Computed values

When Mo$_{4}$O$_{11}$ (P1, #1) is calculated with r²SCAN+U shifted to the HSE06 gap, the refractive index at 589 nm (at 13° from c) is 1.68, the refractive index at 589 nm (at 19° from b) is 1.60 and the refractive index at 589 nm (at 11° from a) is 2.02.
When C$_{11}$H$_{15}$BO$_{3}$ (P-1, #2) is calculated with r²SCAN+rVV10 shifted to the HSE06 gap, the refractive index at 589 nm (at 36° from c) is 1.57, the refractive index at 589 nm (at 38° from a) is 1.80 and the refractive index at 589 nm (at 52° from a) is 1.83.
When Cl2F2U (No. 12) is calculated with r²SCAN+rVV10 shifted to the HSE06 gap, the refractive index at 589 nm (at 35° from c) is 1.69, the refractive index at 589 nm (at 44° from a) is 1.75 and the refractive index at 589 nm (along b) is 1.87.
We ran r²SCAN shifted to the HSE06 gap on MgGa$_{2}$S$_{4}$ (C2/c, #15) and found that its refractive index at 589 nm (along b) is 2.35, its refractive index at 589 nm (at 32° from c) is 2.36 and its refractive index at 589 nm (at 50° from a) is 2.42.
When RbMgPO$_{4}$·6H$_{2}$O (Pmn2$_{1}$, #31) is calculated with r²SCAN+rVV10 shifted to the HSE06 gap, the refractive index at 589 nm (along a) is 1.50, the refractive index at 589 nm (along b) is 1.51 and the refractive index at 589 nm (along c) is 1.51.
When BaTbAgS$_{3}$ (C2/m, #12) is calculated with r²SCAN+rVV10 shifted to the HSE06 gap, the refractive index at 589 nm (nearly perpendicular to the bc plane) is 2.56, the refractive index at 589 nm (at 6° from c) is 2.61 and the refractive index at 589 nm (along b) is 2.65.
We ran r²SCAN shifted to the HSE06 gap on CuCmS2 (P21/c) and found that its refractive index at 589 nm (along a) is 3.13, its refractive index at 589 nm (along b) is 3.29 and its refractive index at 589 nm (perpendicular to the ab plane) is 3.32.
We ran r²SCAN+U+rVV10 shifted to the HSE06 gap on GaTiI$_{4}$ (C2/m, #12) and found that its refractive index at 589 nm (along c) is 1.33, its refractive index at 589 nm (along b) is 2.09 and its refractive index at 589 nm (perpendicular to the bc plane) is 2.50.
When AuInGeSe3 (Cmcm) is calculated with r²SCAN shifted to the HSE06 gap, the refractive index at 589 nm (along a) is 4.62, the refractive index at 589 nm (along b) is 4.69 and the refractive index at 589 nm (along c) is 5.92.
We ran r²SCAN shifted to the HSE06 gap on AgAsO$_{4}$ (C2/c, #15) and found that its refractive index at 589 nm (along b) is 2.07, its refractive index at 589 nm (at 48° from a) is 2.35 and its refractive index at 589 nm (at 41° from c) is 2.48.
We ran r²SCAN shifted to the HSE06 gap on SrTcN$_{3}$ (C2/c, #15) and found that its refractive index at 589 nm (at 5° from a) is 2.86, its refractive index at 589 nm (along b) is 2.87 and its refractive index at 589 nm (nearly perpendicular to the ab plane) is 3.18.
When MgFeP$_{4}$O$_{12}$ (C2/c, #15) is calculated with r²SCAN+U shifted to the HSE06 gap, the refractive index at 589 nm (at 42° from a) is 1.62, the refractive index at 589 nm (along b) is 1.63 and the refractive index at 589 nm (at 13° from c) is 1.65.
We ran r²SCAN shifted to the HSE06 gap on Ag$_{2}$BiScSe$_{4}$ (P2/m, #10) and found that its refractive index at 589 nm (at 9° from a) is 4.35, its refractive index at 589 nm (along b) is 5.07 and its refractive index at 589 nm (nearly perpendicular to the ab plane) is 5.65.
We ran r²SCAN shifted to the HSE06 gap on InGaTeO$_{6}$ (P-31c, #163) and found that its refractive index at 589 nm (across c) is 1.98 and its refractive index at 589 nm (along c) is 1.93.
We ran r²SCAN shifted to the HSE06 gap on hexagonal LiZnSb (P6$_{3}$mc, #186) and found that its refractive index at 589 nm (across c) is 4.44 and its refractive index at 589 nm (along c) is 4.68.
We ran r²SCAN+rVV10 shifted to the HSE06 gap on CsHgCl3 (P32) and found that its refractive index at 589 nm (across c) is 1.98 and its refractive index at 589 nm (along c) is 1.99. Experiment gives CsHgCl3 (phase not stated) a refractive index of 1.792.
We ran r²SCAN shifted to the HSE06 gap on Ca2CrO4(IO3)2·H2O (P21/c) and found that its refractive index at 589 nm (at 23° from a) is 1.95, its refractive index at 589 nm (along b) is 1.95 and its refractive index at 589 nm (at 40° from c) is 1.99.
We ran r²SCAN+rVV10 shifted to the HSE06 gap on SrSmCuSe$_{3}$ (Cmcm, #63) and found that its refractive index at 589 nm (along a) is 2.88, its refractive index at 589 nm (along b) is 2.78 and its refractive index at 589 nm (along c) is 2.85.
When ErOBr (P4/nmm, #129) is calculated with r²SCAN+rVV10 shifted to the HSE06 gap, the refractive index at 589 nm (across c) is 2.05 and the refractive index at 589 nm (along c) is 1.95.
When Bi$_{2}$ClF$_{5}$ (Immm, #71) is calculated with r²SCAN shifted to the HSE06 gap + SOC, the refractive index at 589 nm (along a) is 2.10, the refractive index at 589 nm (along b) is 1.92 and the refractive index at 589 nm (along c) is 2.20.
When BaPt(PO$_{4}$)$_{2}$ (C2/m, #12) is calculated with r²SCAN shifted to the HSE06 gap, the refractive index at 589 nm (at 22° from a) is 1.85, the refractive index at 589 nm (along b) is 1.89 and the refractive index at 589 nm (at 17° from c) is 1.93.
We ran r²SCAN+U shifted to the HSE06 gap on Ba3FeRhO6 (R-3c) and found that its refractive index at 589 nm (across c) is 2.18 and its refractive index at 589 nm (along c) is 2.45.
We ran r²SCAN shifted to the HSE06 gap on NaMnPaS$_{4}$ (Imma, #74) and found that its refractive index at 589 nm (along a) is 2.49, its refractive index at 589 nm (along b) is 2.75 and its refractive index at 589 nm (along c) is 2.70.
We ran r²SCAN shifted to the HSE06 gap on Y$_{5}$As$_{2}$O$_{10}$Br (C2/m, #12) and found that its refractive index at 589 nm (along c) is 2.02, its refractive index at 589 nm (along b) is 2.08 and its refractive index at 589 nm (perpendicular to the bc plane) is 2.10.